With r2SCAN shifted to the HSE06 gap, we obtain for FeBeSi (No. 107) a refractive index in the long-wavelength limit of 3.90, an optical permittivity ε_opt of 15.2, an index of refraction at 589 nm of 4.61, a double refraction at long wavelengths of 0.008, a 589 nm birefringence of 0.108 and a direct-transition absorption onset at α = 1 × 10⁴ cm⁻¹ of 2.10 eV.

With r²SCAN, we obtain for Mn4Pd15Bi (No. 123) a mean atomic volume of 15 A^3/atom.

With r2SCAN+rVV10, we obtain for Mg(CH2N5)2·4H2O (No. 2) a NN O–H separation of 0.97 Å, a NN N–H separation of 1.02 Å, a first-neighbor distance r(N–N) of 1.30 Å, a NN C–N separation of 1.33 Å and a NN Mg–O separation of 2.05 Å.

Calculations on BaCu2Ga3 (No. 63) with r²SCAN yield an elastic constant C11 of 133 GPa, an elastic constant C12 of 39.5 GPa, an elastic constant C13 of 42.1 GPa, an elastic constant C22 of 136 GPa, an elastic constant C23 of 52.8 GPa and an elastic constant C33 of 140 GPa.

Calculations on Ag2MgZr2F14 (No. 12) with r²SCAN yield a largest sphere-integrated spin magnetisation of 0.47 μ_B.

Calculations on SrZrO3 (P4mm) with r²SCAN yield a calculated minimum vertical gap between the valence and conduction bands of 4.26 eV.

Calculations on BiRhO3 (Cmcm) with r²SCAN yield a m*_DOS (electrons) of 1.8 m₀, a Nc at 300 K of 5.9e+19 cm⁻³, a CB1–CB2 separation of 0.14 eV, an effective mass of holes of 1.6 m₀, an effective hole mass for density of states calculations of 2.9 m₀ and a valence-band effective DOS at 300 K of 1.3e+20 cm⁻³.

Calculations on InTa3S6 (No. 193) with r²SCAN yield an incompressibility of 36 GPa.